Simulation summary

formula; space group; system; method; result
CuBiO3; -; (100)-oriented slab, with a thickness of about 10 Å, orientation given in the ordered crystal's own axes; DFT (PBEsol); electronic DOS in a window of about ±0.2 eV centered on the Fermi energy 0.483 states/eV per atom
Ag4Zn; C2/m; -; r2SCAN+SOC; electronic DOS in a window of about ±0.4 eV centered on the Fermi energy 0.262 states/eV per atom